{"formula": "individual Zn atom on the (211) surface of W", "xc": "PBEsol", "remark": "the same calculation in r2SCAN+rVV10 missed its lab check on metal adatoms", "adsorption energy from the free atom (negative if bound) [eV]": -2.334}